{"formula": "Sc₂InGaO₆", "sg": "R3", "xc": "MACE-MPA-0 (machine-learned potential)", "Hill shear modulus [GPa]": 70.91, "modulus of elasticity (Hill average) [GPa]": 185.6, "c11 [GPa]": 281.4, "c12 [GPa]": 132.0, "c13 [GPa]": 101.1, "c33 [GPa]": 237.8}
{"formula": "VWSi4", "sg": "Amm2", "xc": "PET-OMat-S (machine-learned potential)", "Hill shear modulus [GPa]": 96.70, "modulus of elasticity (Hill average) [GPa]": 246.4}